Formula & Theory & E − E$_{start}$ [eV] \\
\hline
Si: silicon with 3 Cu added and 1 Si removed, in charge state +1, structure 7ec893 & PBEsol & -1.29 \\
Al2O3: α-Al2O3 with 1 Ga and 1 O added, and 1 Al removed, structure 0278c5 & PBEsol & 0.22 \\
HfO2: polar orthorhombic HfO2 with 2 La and 2 H added, and 2 Hf and 1 O removed, in charge state −2, structure 48ec33 & PBEsol & -0.24 \\
SiC: 4H-SiC with 2 Cl and 1 H added, in charge state +2, structure 2773d4 & PBEsol & 1.61 \\
SiO2: α-quartz with 2 O and 2 H added, structure 2fdd81 & PBEsol & 0.06 \\
MoSe2: monolayer MoSe2 with 1 F, 2 Mo, 1 O and 2 H added, structure 701e43 & PBEsol & -0.85 \\
Cu: the Cu(111) surface with 2 C and 2 O added, and 1 Cu removed, structure 09bccd & r²SCAN & -2.10 \\
ZrO2: monoclinic ZrO2 with 1 C and 2 Si added, and 2 Zr removed, structure bc2750 & r²SCAN & -1.46 \\
MgO: MgO with 1 B, 1 C and 1 H added, and 1 O removed, in charge state +2, structure 836b02 & PBEsol & 3.25 \\
In2O3: In2O3 with 4 F added and 1 O removed, in charge state −1, structure d4b59b & PBEsol & -0.02 \\